Computed values

Within r2SCAN+rVV10, BaTaO3 (Pm-3m) is found to have a bulk modulus of 201 GPa. Hg13Te2 (P-3m1, No. 164) was studied in r2SCAN+rVV10, where its shear modulus equals 5 GPa and its Young's modulus equals 14 GPa. Within r2SCAN+U, LiBiNi30O32 (P4/mmm) is found to have a largest atomic moment of 1.67 μB, a magnetisation of 0.00 T and a lead of parallel spins over the best other order of -100 meV per magnetic atom. Within r2SCAN meta-GGA, MgAs2O6 (C2/c, No. 15) is found to have a density of 3.90 g/cm³, an energy above competing phases of 28 meV/atom and a cohesive energy of 4.46 eV/atom. Within r2SCAN meta-GGA, TlAg2Zn2As3O12 (C2/c, No. 15) is found to have a density of 6.39 g/cm³, an energy above competing phases of -17 meV/atom and a cohesive energy of 3.89 eV/atom. Within HSE06 hybrid DFT, potassium thioantimonate (K3SbS4) (Cmc2_1, No. 36) is found to have a calculated band gap of 3.4 eV. BeCdS2 (Pna2_1, No. 33) was studied in HSE06 hybrid DFT, where its calculated least direct gap equals 3.64 eV. Fe2CoAs (F-43m) was studied in r2SCAN meta-GGA, where its largest atomic moment equals 2.93 μB, its magnetisation equals 1.51 T, its size of the spin polarisation at Fermi level equals 58 % and its lead of parallel spins over the best other order equals 150 meV per magnetic atom. Within r2SCAN meta-GGA, CdMgAs4 (F222, No. 22) is found to have a volume of 25 Å³ per atom. Within r2SCAN meta-GGA, Ta2AlC (P-3m1) is found to have a largest atomic moment of 0.08 μB, a magnetisation of 0.08 T and a size of the spin polarisation at Fermi level of 3 %. Within r2SCAN meta-GGA, Mn3Ge2O10 (Cm, No. 8) is found to have a volume of 12 Å³ per atom. Within HSE06+D3, ilmenite magnesium metastannate is found to have a magnetic moment of 0.0 μB per atom.